First-principles data

* hexagonal diamond Si: LDA (VWN) computed band-gap energy 0.3 eV; vs measured: optical gap = 1.2 eV (4H, single crystal)
* Ba2Mn3As2O2 in I-4m2, no. 119, under uniaxial strain of -3% in the [110] direction: revPBE total magnetic moment per atom 0.4 μB/atom